non-crystalline In–Ga–Zn oxide with [In]:[Ga]:[Zn] = 10:1:1, In atom (neighbours O at 2.05, 2.09 and 2.09 Å; H at 1.85 and 2.01 Å; nearest metal In at 3.36 Å; 1.66 Å from the defect) at an O vacancy holding two H (charge 0; as two H on metals; the missing O was bonded to 3 In; nearest metals In at 1.7 Å, In at 2.3 Å, In at 2.3 Å, In at 3.1 Å and In at 3.6 Å) / LAK on r2SCAN geometries (remark: such values missed their lab check, which had only other elements; a learned potential made the glass; the sign means little, as η is near 1) / nuclear quadrupole interaction constant C_Q(¹¹⁵In) -122 MHz / EFG asymmetry parameter η 0.88